Relaxed structures from a DFT study of these cases:
- Si on Ga's site with added H near the interface of SiO2 on the polar faces of GaN
- Si on Ga's site near the interface of SiO2 on the polar faces of GaN

They can include metastable forms and reference structures, such as a clean host or a free molecule. Learned potentials proposed many of the starting structures, and made any amorphous part.

A periodic cell (Ga78H7N75O73Si34, charge +1, net moment 1 μB), relaxed in r2SCAN:
267
Lattice="11.4786 0 0 -0.4415 11.4701 0 0.483 -0.349 25.1699" pbc="T T T"
N 2.304 8.858 0.434
N 8.462 7.206 0.506
N 4.595 11.125 0.595
N 9.383 4.192 0.702
N 6.25 4.889 0.741
N 3.22 5.744 0.715
N 0.12 6.49 0.715
N 5.413 8.019 0.682
N 1.888 0.472 0.843
N 1.012 3.479 0.849
N 10.711 9.571 0.827
N 7.726 10.365 0.839
N 10.316 1.196 0.903
N 7.197 1.937 0.892
N 4.109 2.736 0.963
Ga 10.254 7.742 1.244
Ga 4.073 9.359 1.197
Ga 3.718 0.895 1.33
Ga 8.014 5.44 1.258
Ga 1.881 7.074 1.256
Ga 7.206 8.557 1.301
Ga 1.031 10.1 1.306
Ga 6.761 0.123 1.364
Ga 8.979 2.439 1.425
Ga 2.763 4.009 1.434
Ga 11.124 4.749 1.354
Ga 4.997 6.207 1.355
Ga 0.565 1.713 1.491
Ga 5.879 3.196 1.518
Ga 9.457 10.898 1.486
N 10.254 7.78 3.244
N 4.095 9.327 3.212
N 6.758 0.13 3.334
N 3.674 0.902 3.322
N 11.149 4.731 3.32
N 8.057 5.501 3.257
N 4.984 6.255 3.302
N 1.9 7.055 3.256
N 7.202 8.543 3.26
N 1.024 10.076 3.28
N 0.585 1.685 3.418
N 8.953 2.443 3.384
N 5.866 3.198 3.438
N 2.767 3.99 3.374
N 9.42 10.851 3.418
Ga 3.217 5.781 3.946
Ga 0.121 6.528 3.895
Ga 8.509 7.265 3.922
Ga 5.427 8.049 3.865
Ga 2.352 8.825 3.916
Ga 10.744 9.545 3.936
Ga 4.548 11.098 3.924
Ga 1.911 0.383 3.956
Ga 10.29 1.178 4.014
Ga 7.193 1.909 3.996
Ga 4.081 2.686 3.995
Ga 1.001 3.479 3.991
Ga 9.376 4.245 3.95
Ga 6.314 5.003 3.971
Ga 7.636 10.32 3.952
N 5.455 8.038 5.837
N 1.893 0.375 5.921
N 7.173 1.923 5.938
N 1.003 3.462 5.93
N 9.372 4.246 5.907
N 6.298 5.01 5.934
N 3.234 5.778 5.916
N 0.132 6.526 5.883
N 8.508 7.275 5.901
N 2.376 8.839 5.912
N 10.753 9.555 5.9
N 7.631 10.318 5.925
N 4.554 11.107 5.901
N 10.288 1.165 5.968
N 4.073 2.692 5.955
Ga 4.175 9.318 6.445
Ga 8.939 2.453 6.527
Ga 5.853 3.218 6.546
Ga 11.148 4.725 6.516
Ga 1.904 7.053 6.5
Ga 10.27 7.792 6.527
Ga 7.191 8.539 6.538
Ga 9.414 10.822 6.523
Ga 6.759 0.141 6.554
Ga 3.647 0.888 6.551
Ga 0.597 1.671 6.565
Ga 2.753 3.998 6.555
Ga 8.056 5.503 6.581
Ga 4.994 6.293 6.55
Ga 1.018 10.08 6.571
N 1.903 7.047 8.444
N 6.745 0.139 8.509
N 3.636 0.856 8.506
N 0.608 1.66 8.527
N 8.91 2.443 8.456
N 5.829 3.247 8.496
N 2.734 4.031 8.502
N 11.129 4.683 8.465
N 8.029 5.494 8.549
N 10.238 7.794 8.491
N 4.449 9.225 8.478
N 9.385 10.809 8.479
N 5.034 6.419 8.571
N 7.117 8.501 8.559
H 3.558 8.757 8.611
N 0.951 10.099 8.564
Ga 10.259 1.173 9.016
Ga 0.098 6.463 9.002
Ga 7.153 1.953 9.13
Ga 4.045 2.71 9.065
Ga 9.361 4.195 9.133
Ga 0.983 3.451 9.196
Ga 3.214 5.793 9.203
Ga 8.511 7.248 9.212
Si 5.563 7.992 9.207
Ga 10.644 9.56 9.225
Ga 7.637 10.355 9.165
Ga 4.555 11.13 9.178
Ga 1.9 0.394 9.266
Ga 6.271 4.984 9.251
Ga 1.819 8.668 9.416
N 10.225 1.177 10.889
N 3.978 2.743 10.943
N 0.227 6.524 10.866
N 5.52 8.013 10.968
N 7.119 1.955 11.07
N 9.352 4.197 11.067
N 3.22 5.764 11.109
N 7.726 10.367 11.094
N 4.525 11.128 11.095
N 0.896 3.427 11.214
N 6.211 4.944 11.245
N 8.51 7.256 11.171
N 2.336 8.784 11.175
N 1.921 0.4 11.308
N 10.769 9.484 11.261
Ga 11.098 4.835 11.613
Ga 6.772 0.155 11.691
Ga 0.42 1.567 11.727
Ga 8.911 2.406 11.672
Ga 5.71 3.106 11.733
Ga 10.343 7.585 11.696
Ga 9.517 10.911 11.693
Ga 3.759 1.027 11.753
Ga 2.72 3.982 11.798
Ga 8.012 5.437 11.774
Ga 7.257 8.612 11.83
Ga 4.144 9.321 11.825
Ga 4.921 6.279 11.914
Ga 1.891 6.969 11.863
Ga 1.071 10.052 12.004
O 10.612 6.048 13.045
O 10.976 0.334 13.177
O 4.879 2.04 13.201
H 2.748 3.927 13.319
O 6.689 -0.089 13.443
O 8.95 1.983 13.431
H 1.646 6.845 13.356
O 8.172 5.301 13.558
O 7.346 8.943 13.618
O 4.811 6.457 13.727
O 1.392 9.754 13.74
Si 9.594 5.575 14.246
Si 9.831 0.918 14.258
Si 7.067 10.362 14.374
O 8.524 11.082 14.712
Si 4.966 2.415 14.813
O 6.059 3.636 14.86
O 10.145 4.237 14.934
O 3.128 8.063 14.944
Si 2.378 9.494 14.981
O 3.532 10.648 14.971
Si 3.954 6.685 15.094
O 3.511 2.887 15.332
O 2.877 5.46 15.266
O 9.629 6.828 15.268
O 10.591 1.673 15.465
O 0.989 3.512 15.646
O 5.449 1.191 15.735
O 6.1 10.229 15.678
Si 10.905 3.206 15.921
Si 2.506 4.021 15.91
O 7.396 5.824 16.025
Si 4.742 11.072 15.975
Si 6.788 4.302 16.157
Si 8.531 6.942 16.441
O 1.556 9.583 16.354
O 4.825 6.778 16.496
O 8.194 8.519 16.65
O 7.911 3.274 16.688
O 10.503 9.876 16.855
O 5.631 4.436 17.29
O 10.361 3.362 17.453
O 2.612 4.137 17.493
Si 0.488 9.6 17.534
Si 9.023 9.65 17.488
O 4.259 10.797 17.49
O 8.098 10.966 17.672
Si 5.285 5.936 17.831
O 9.136 6.472 17.865
Si 8.831 3.198 18.033
O 0.512 8.169 18.316
O 0.891 10.803 18.559
O 6.616 6.431 18.664
O 8.6 1.813 18.814
Si 2.755 4.878 18.904
O 4.068 5.837 18.883
Si 4.887 -0.175 19.021
Si 8.015 0.319 18.987
O 9.384 9.204 19.012
O 6.425 0.297 19.149
O 8.36 4.358 19.072
Si 8.146 5.968 19.052
O 1.468 5.808 19.21
O 3.983 1.151 19.273
Si 0.995 7.305 19.602
O 2.927 3.662 19.934
O 4.041 10.048 20.005
Si 1.193 -0.126 20.087
O 2.268 8.06 20.249
O 1.642 1.417 20.294
Si 3.128 2.104 20.279
O 8.152 11.082 20.334
Si 9.434 10.106 20.367
O 8.604 6.613 20.452
O 10.699 11.099 20.526
O 11.239 7.135 20.66
Si 2.881 9.388 20.94
O 1.703 10.488 21.072
Si 9.772 7.361 21.292
O 9.466 8.944 21.479
O 3.962 2.198 21.662
O 5.354 0.042 22.317
O 3.257 8.941 22.468
Si 4.836 1.479 22.793
O 9.669 6.747 22.818
O 5.74 8.959 23.402
O 4.923 4.466 23.508
O 11.071 4.582 23.544
O 1.127 7.648 23.505
O 6.052 2.234 23.57
O 9.772 2.224 23.625
O 8.371 4.421 23.636
O 2.328 5.038 23.558
O 6.976 6.556 23.649
O 1.124 1.196 23.728
O 7.796 -0.248 23.8
O 4.279 6.91 23.796
O 8.323 8.628 23.837
Si 2.293 8.705 23.767
O 9.922 10.646 23.823
Ga 5.608 10.701 23.756
O 3.706 1.029 23.944
Ga 0.764 5.9 23.912
Si 8.534 7.04 23.93
O 1.636 10.198 23.877
Si 9.796 3.766 24.043
Ga 6.61 4.001 23.952
Ga 10.859 0.89 24.089
Si 3.778 5.382 24.082
Si 5.74 7.556 24.075
Si 2.314 0.28 24.247
Si 8.453 10.166 24.233
H 7.65 1.562 25.035
H 1.506 3.078 24.995
H 11.139 9.343 24.979
H 4.673 2.417 25.117

A periodic cell (Ga78H7N75O73Si34, charge +2), relaxed in HSE06:
267
Lattice="11.4786 0 0 -0.4415 11.4701 0 0.483 -0.349 25.1699" pbc="T T T"
N 2.324 8.865 0.441
N 8.48 7.22 0.515
N 4.612 11.14 0.611
N 9.402 4.204 0.716
N 3.241 5.754 0.727
N 0.139 6.5 0.732
N 5.432 8.032 0.695
N 6.267 4.901 0.753
N 10.731 9.583 0.832
N 1.913 0.482 0.853
N 10.332 1.21 0.915
N 7.216 1.95 0.909
N 1.031 3.491 0.861
N 7.741 10.374 0.862
N 4.13 2.745 0.976
Ga 10.274 7.754 1.246
Ga 4.091 9.372 1.197
Ga 3.739 0.906 1.344
Ga 8.032 5.452 1.257
Ga 1.9 7.083 1.258
Ga 7.222 8.566 1.309
Ga 1.052 10.109 1.301
Ga 6.777 0.136 1.374
Ga 8.998 2.453 1.434
Ga 2.783 4.018 1.437
Ga 11.143 4.76 1.362
Ga 5.017 6.221 1.36
Ga 0.584 1.724 1.49
Ga 5.898 3.209 1.524
Ga 9.479 10.911 1.487
N 4.109 9.34 3.215
N 6.774 0.145 3.349
N 3.698 0.914 3.338
N 11.167 4.743 3.332
N 8.078 5.515 3.264
N 5.005 6.275 3.314
N 1.918 7.065 3.26
N 10.271 7.794 3.25
N 7.215 8.555 3.277
N 1.042 10.089 3.278
N 0.605 1.701 3.422
N 8.974 2.46 3.398
N 5.887 3.215 3.448
N 2.787 4.001 3.382
N 9.444 10.866 3.421
Ga 1.929 0.396 3.944
Ga 3.237 5.793 3.937
Ga 0.139 6.541 3.891
Ga 8.529 7.277 3.921
Ga 5.434 8.072 3.873
Ga 2.367 8.836 3.908
Ga 10.765 9.558 3.93
Ga 7.661 10.338 3.941
Ga 4.565 11.101 3.93
Ga 10.312 1.192 4.01
Ga 7.213 1.925 3.996
Ga 4.103 2.701 3.991
Ga 1.019 3.495 3.99
Ga 9.395 4.262 3.956
Ga 6.336 5.021 3.965
N 1.913 0.395 5.912
N 7.197 1.943 5.947
N 1.023 3.483 5.939
N 9.391 4.267 5.925
N 6.32 5.03 5.937
N 3.259 5.786 5.912
N 0.145 6.536 5.884
N 8.524 7.288 5.908
N 5.45 8.072 5.863
N 2.374 8.843 5.894
N 10.773 9.567 5.898
N 7.664 10.341 5.918
N 4.571 11.104 5.916
N 10.314 1.182 5.972
N 4.1 2.71 5.961
Ga 6.784 0.151 6.525
Ga 3.669 0.901 6.518
Ga 0.623 1.689 6.549
Ga 8.968 2.47 6.521
Ga 5.88 3.241 6.536
Ga 2.776 4.013 6.541
Ga 11.168 4.747 6.524
Ga 5.014 6.31 6.522
Ga 1.918 7.054 6.483
Ga 10.291 7.804 6.521
Ga 7.21 8.567 6.497
Ga 4.138 9.326 6.499
Ga 9.447 10.836 6.516
Ga 8.071 5.52 6.588
Ga 1.037 10.097 6.551
N 1.94 7.055 8.424
N 6.798 0.158 8.492
N 3.672 0.876 8.478
N 0.65 1.684 8.529
N 8.956 2.467 8.458
N 5.863 3.278 8.505
N 2.769 4.043 8.508
N 11.164 4.721 8.491
N 10.256 7.804 8.491
N 7.106 8.55 8.515
N 4.252 9.246 8.54
N 1.058 10.089 8.545
N 9.462 10.809 8.48
N 8.03 5.512 8.578
N 5.065 6.461 8.575
Ga 10.303 1.183 8.997
Ga 4.082 2.708 9.009
Ga 0.165 6.528 9.004
Si 5.501 8.103 9.045
Ga 7.198 1.972 9.09
Ga 9.391 4.227 9.134
Ga 2.357 8.786 9.117
Ga 7.7 10.373 9.127
Ga 4.598 11.15 9.081
Ga 1.936 0.396 9.22
Ga 1.007 3.475 9.165
Ga 3.25 5.828 9.151
Ga 8.514 7.279 9.185
Ga 10.774 9.543 9.193
Ga 6.266 5.019 9.275
N 10.283 1.2 10.875
N 4.017 2.693 10.894
N 0.237 6.52 10.874
N 5.574 8.227 10.867
N 7.172 1.93 11.035
N 9.367 4.214 11.078
N 3.239 5.775 11.062
N 2.398 8.789 11.071
N 7.793 10.386 11.07
N 4.574 11.156 11.059
H 5.35 7.286 11.173
N 8.507 7.258 11.158
N 10.806 9.476 11.234
N 1.954 0.387 11.287
N 0.943 3.431 11.318
N 6.168 4.908 11.337
Ga 4.118 9.385 11.388
Ga 8.957 2.41 11.647
Ga 2.765 3.96 11.603
Ga 11.108 4.857 11.64
Ga 6.845 0.151 11.669
Ga 3.765 1.005 11.735
Ga 0.461 1.547 11.743
Ga 5.757 3.009 11.693
Ga 10.357 7.589 11.676
Ga 9.582 10.925 11.651
Ga 8.004 5.439 11.796
Ga 1.91 6.998 11.773
Ga 7.368 8.663 11.828
Ga 1.1 10.02 11.922
Ga 4.645 5.562 12.428
H 3.628 4.231 13.055
O 10.598 6.077 13.061
O 10.983 0.335 13.166
O 4.872 1.995 13.17
H 1.754 6.881 13.291
O 6.629 -0.159 13.395
O 8.927 1.945 13.391
O 8.167 5.307 13.571
O 7.293 8.923 13.61
O 1.462 9.699 13.647
O 4.763 6.568 13.893
Si 9.814 0.9 14.231
Si 9.587 5.577 14.261
Si 7.035 10.35 14.361
O 8.495 11.065 14.654
Si 4.91 2.393 14.784
O 5.981 3.633 14.865
O 10.145 4.224 14.911
O 3.533 10.582 14.937
Si 2.316 9.498 14.988
O 2.994 8.037 15.093
O 3.425 2.876 15.208
O 2.81 5.418 15.263
Si 3.844 6.688 15.251
O 9.583 6.795 15.312
O 10.549 1.657 15.444
O 5.368 1.175 15.714
O 0.947 3.474 15.681
O 6.079 10.243 15.668
Si 10.855 3.181 15.923
Si 2.46 3.975 15.921
O 7.306 5.818 16.028
Si 4.702 11.052 15.968
Si 6.721 4.292 16.172
O 1.433 9.715 16.297
Si 8.46 6.906 16.464
O 4.698 6.749 16.643
O 7.855 3.273 16.682
O 8.123 8.479 16.669
O 10.414 9.849 16.848
O 5.573 4.403 17.306
O 10.294 3.328 17.442
O 2.648 4.081 17.489
Si 0.407 9.618 17.517
Si 8.949 9.615 17.501
O 4.207 10.785 17.473
O 8.017 10.923 17.675
Si 5.222 5.868 17.931
O 9.056 6.422 17.879
Si 8.769 3.162 18.032
O 0.509 8.172 18.262
O 0.785 10.808 18.557
O 6.561 6.364 18.73
O 8.53 1.771 18.787
Si 2.685 4.81 18.923
Si 4.818 -0.195 19.014
Si 7.942 0.283 18.986
O 4.029 5.719 18.995
O 9.333 9.182 19.015
O 6.354 0.272 19.145
O 8.314 4.306 19.088
O 1.403 5.776 19.123
Si 8.1 5.913 19.087
O 3.91 1.126 19.261
Si 0.96 7.278 19.546
O 2.762 3.589 19.947
O 3.965 10.029 19.986
Si 1.118 -0.187 20.108
O 2.261 7.976 20.198
Si 3.07 2.052 20.304
O 8.08 11.05 20.329
O 1.611 1.327 20.381
Si 9.366 10.082 20.371
O 8.587 6.559 20.47
O 10.62 11.08 20.542
O 11.204 7.137 20.609
Si 2.828 9.314 20.909
O 1.597 10.349 21.039
Si 9.75 7.341 21.283
O 9.409 8.914 21.469
O 3.97 2.194 21.638
O 5.354 0.058 22.339
O 3.236 8.886 22.429
Si 4.842 1.502 22.791
O 9.669 6.756 22.818
O 5.728 8.976 23.425
O 4.945 4.499 23.512
O 1.127 7.665 23.541
O 9.794 2.243 23.641
O 6.057 2.263 23.558
O 11.084 4.604 23.561
O 2.35 5.058 23.576
O 8.389 4.44 23.663
O 6.987 6.574 23.66
O 7.809 -0.239 23.831
O 1.137 1.189 23.753
O 4.291 6.93 23.823
Si 2.316 8.701 23.766
Ga 5.623 10.721 23.766
Ga 0.785 5.91 23.928
Si 8.544 7.051 23.938
O 8.324 8.638 23.86
O 1.714 10.216 23.875
O 9.929 10.653 23.852
O 3.715 1.077 23.951
Ga 6.625 4.018 23.953
Ga 10.87 0.899 24.097
Si 9.815 3.783 24.057
Si 3.799 5.4 24.094
Si 5.755 7.572 24.09
Si 2.344 0.296 24.26
Si 8.463 10.173 24.258
H 1.525 3.092 25.009
H 11.153 9.352 24.986
H 7.673 1.571 25.054
H 4.689 2.414 25.13

A periodic cell (Ga78H7N75O73Si34, charge +1, net moment 1 μB), relaxed in HSE06:
267
Lattice="11.4786 0 0 -0.4415 11.4701 0 0.483 -0.349 25.1699" pbc="T T T"
N 2.297 8.848 0.437
N 8.458 7.202 0.5
N 4.586 11.113 0.608
N 9.376 4.18 0.706
N 6.244 4.875 0.748
N 3.219 5.73 0.715
N 0.117 6.478 0.72
N 5.409 8.007 0.687
N 10.704 9.561 0.83
N 7.712 10.348 0.848
N 1.882 0.454 0.853
N 10.304 1.186 0.915
N 7.188 1.92 0.907
N 1.004 3.463 0.855
N 4.104 2.716 0.975
Ga 10.25 7.731 1.246
Ga 4.067 9.345 1.205
Ga 8.008 5.432 1.254
Ga 1.877 7.06 1.258
Ga 7.197 8.541 1.311
Ga 1.023 10.084 1.314
Ga 6.749 0.107 1.384
Ga 3.711 0.877 1.351
Ga 8.967 2.429 1.435
Ga 2.758 3.992 1.432
Ga 11.118 4.736 1.357
Ga 4.992 6.197 1.36
Ga 0.556 1.697 1.498
Ga 5.872 3.181 1.525
Ga 9.446 10.885 1.489
N 10.242 7.766 3.242
N 4.08 9.309 3.212
N 6.738 0.108 3.35
N 3.668 0.878 3.336
N 11.136 4.715 3.318
N 8.048 5.487 3.253
N 4.975 6.244 3.306
N 1.891 7.038 3.25
N 7.182 8.527 3.271
N 1.014 10.059 3.282
N 0.573 1.666 3.422
N 8.937 2.427 3.392
N 5.857 3.181 3.443
N 2.757 3.968 3.37
N 9.405 10.834 3.419
Ga 9.364 4.23 3.949
Ga 3.206 5.761 3.936
Ga 0.111 6.513 3.89
Ga 8.497 7.25 3.92
Ga 5.403 8.04 3.885
Ga 2.341 8.806 3.922
Ga 10.733 9.53 3.935
Ga 1.902 0.366 3.96
Ga 10.276 1.159 4.013
Ga 7.177 1.886 4.005
Ga 4.071 2.666 3.996
Ga 0.989 3.464 3.986
Ga 6.305 4.987 3.966
Ga 7.622 10.305 3.961
Ga 4.531 11.064 3.954
N 1.884 0.363 5.919
N 7.153 1.891 5.948
N 0.986 3.448 5.921
N 9.357 4.226 5.905
N 6.288 4.987 5.925
N 3.221 5.748 5.895
N 0.116 6.507 5.871
N 8.49 7.26 5.896
N 5.414 8.03 5.862
N 2.351 8.812 5.899
N 10.738 9.54 5.894
N 7.613 10.303 5.933
N 4.528 11.056 5.931
N 10.269 1.143 5.965
N 4.063 2.667 5.954
Ga 0.579 1.656 6.544
Ga 8.92 2.433 6.52
Ga 5.841 3.198 6.54
Ga 2.74 3.974 6.538
Ga 11.134 4.714 6.512
Ga 4.976 6.264 6.529
Ga 1.893 7.023 6.492
Ga 10.258 7.774 6.515
Ga 7.165 8.522 6.524
Ga 9.4 10.798 6.524
Ga 6.727 0.108 6.572
Ga 3.641 0.864 6.558
Ga 8.043 5.486 6.57
Ga 4.115 9.277 6.554
Ga 1.008 10.061 6.562
N 8.892 2.427 8.45
N 1.919 7.033 8.422
N 6.712 0.104 8.538
N 3.645 0.842 8.517
N 0.583 1.651 8.502
N 5.822 3.228 8.493
N 2.722 4.003 8.484
N 11.125 4.697 8.458
N 8.018 5.481 8.537
N 5.021 6.377 8.54
N 10.227 7.778 8.475
N 7.06 8.484 8.531
N 1.025 10.056 8.542
N 9.396 10.766 8.483
N 4.242 9.168 8.588
Ga 10.24 1.146 8.985
Ga 4.038 2.698 9.048
Ga 0.142 6.502 8.979
Ga 7.135 1.924 9.121
Ga 9.36 4.189 9.11
Si 5.468 7.985 9.114
Ga 7.625 10.321 9.147
Ga 1.883 0.379 9.194
Ga 0.963 3.445 9.162
Ga 6.266 4.968 9.232
Ga 3.196 5.771 9.16
Ga 8.491 7.242 9.178
Ga 2.358 8.763 9.172
Ga 10.733 9.517 9.175
Ga 4.517 11.052 9.216
N 0.214 6.497 10.842
N 10.193 1.164 10.86
N 3.962 2.788 10.932
N 5.633 7.867 10.906
N 9.338 4.179 11.048
N 7.094 1.92 11.065
N 3.208 5.775 11.08
N 8.52 7.232 11.143
N 2.293 8.82 11.066
N 7.683 10.35 11.084
N 1.874 0.418 11.232
N 0.876 3.419 11.184
N 6.216 4.912 11.236
N 10.715 9.468 11.245
N 4.429 11.152 11.176
H 4.964 8.539 11.288
Ga 8.887 2.39 11.639
Ga 11.084 4.824 11.579
Ga 9.478 10.909 11.644
Ga 6.714 0.129 11.699
Ga 3.68 1.096 11.688
Ga 0.388 1.574 11.671
Ga 5.706 3.087 11.723
Ga 10.343 7.554 11.651
Ga 2.681 4.008 11.771
Ga 8.015 5.418 11.76
Ga 1.874 7.026 11.754
Ga 7.316 8.589 11.821
Ga 0.988 10.059 11.811
Ga 4.908 6.199 11.905
Ga 3.63 9.647 12.246
O 10.621 6.041 13.027
O 11.012 0.335 13.13
O 4.889 2.085 13.209
H 2.703 3.94 13.3
H 1.657 6.995 13.275
O 8.992 1.986 13.4
O 6.699 -0.096 13.454
O 8.19 5.314 13.547
O 1.988 9.925 13.45
O 7.354 8.943 13.605
O 4.8 6.488 13.705
Si 9.878 0.925 14.213
Si 9.61 5.579 14.233
Si 7.116 10.369 14.357
O 8.581 11.079 14.651
Si 5 2.438 14.817
O 6.089 3.657 14.883
O 10.166 4.249 14.933
O 3.154 8.067 15.007
Si 2.508 9.532 14.983
Si 3.979 6.672 15.093
O 3.657 10.645 15.118
O 2.894 5.462 15.25
O 3.543 2.895 15.342
O 9.645 6.831 15.257
O 10.631 1.679 15.424
O 1.016 3.515 15.638
O 6.218 10.272 15.71
O 5.512 1.232 15.754
Si 10.932 3.207 15.9
Si 2.528 4.024 15.902
O 7.434 5.811 16.04
O 1.392 9.645 16.113
Si 4.884 11.12 16.058
Si 6.826 4.293 16.183
Si 8.562 6.935 16.444
O 4.862 6.749 16.484
O 7.944 3.263 16.711
O 8.209 8.507 16.663
O 10.474 9.906 16.884
O 5.676 4.427 17.318
O 10.399 3.349 17.436
O 2.638 4.159 17.481
Si 0.493 9.621 17.454
Si 9.005 9.641 17.52
O 4.427 10.831 17.569
O 8.089 10.957 17.731
Si 5.326 5.929 17.834
O 9.175 6.469 17.861
Si 8.882 3.196 18.041
O 0.592 8.191 18.229
O 0.988 10.803 18.459
O 6.656 6.428 18.663
O 8.674 1.819 18.836
Si 2.788 4.891 18.893
O 4.103 5.846 18.876
O 9.373 9.171 19.027
Si 4.98 -0.154 19.108
Si 8.076 0.338 19.053
O 8.415 4.362 19.074
Si 8.188 5.969 19.051
O 1.504 5.831 19.181
O 6.497 0.349 19.288
O 4.048 1.155 19.312
Si 1.028 7.331 19.549
O 2.965 3.672 19.918
Si 1.264 -0.127 19.993
O 4.117 10.041 20.041
O 1.672 1.425 20.207
O 2.294 8.087 20.2
Si 3.155 2.116 20.274
O 8.641 6.624 20.444
Si 9.494 10.094 20.362
O 8.241 11.1 20.381
O 10.776 11.064 20.414
O 11.262 7.164 20.597
Si 2.917 9.389 20.931
O 1.762 10.514 21.003
Si 9.811 7.367 21.282
O 9.542 8.953 21.486
O 3.936 2.203 21.683
O 5.341 0.052 22.345
O 3.243 8.921 22.458
Si 4.815 1.486 22.813
O 9.676 6.754 22.805
O 5.728 8.958 23.419
O 4.936 4.494 23.495
O 1.133 7.635 23.513
O 6.026 2.246 23.585
O 9.778 2.228 23.625
O 8.369 4.421 23.645
O 11.063 4.587 23.553
O 2.337 5.035 23.561
O 6.979 6.563 23.646
O 1.114 1.176 23.749
O 7.785 -0.254 23.82
O 4.274 6.916 23.81
O 8.322 8.628 23.826
Si 2.296 8.691 23.772
O 9.906 10.646 23.845
Ga 5.6 10.7 23.775
Ga 0.774 5.887 23.925
Si 8.537 7.042 23.921
O 1.654 10.192 23.87
O 3.69 1.034 23.959
Si 9.793 3.765 24.05
Ga 6.607 4.003 23.96
Ga 10.848 0.887 24.105
Si 3.783 5.383 24.085
Si 5.74 7.553 24.084
Si 8.441 10.159 24.247
Si 2.31 0.269 24.262
H 1.497 3.055 25.003
H 11.131 9.336 24.986
H 7.641 1.537 25.052
H 4.672 2.384 25.13
